Mg8Ni3Mn2O13 (P1), temperature: 300 by hybrid DFT (HSE06) → relative weight of the four-phonon channel in the scattering of phonons that carry heat, from HSE06-based Boltzmann transport at 300 K 3.0 %, phonon mean free path at which the normalized cumulative κL reaches 0.5 (BTE with HSE06, T = 300 K) 82.1 nm
MgNi₃O₄ (Pm3̄m), temperature: 300 by hybrid DFT (HSE06) → relative weight of the four-phonon channel in the scattering of phonons that carry heat, from HSE06-based Boltzmann transport at 300 K 5.9 %, phonon mean free path at which the normalized cumulative κL reaches 0.5 (BTE with HSE06, T = 300 K) 521.5 nm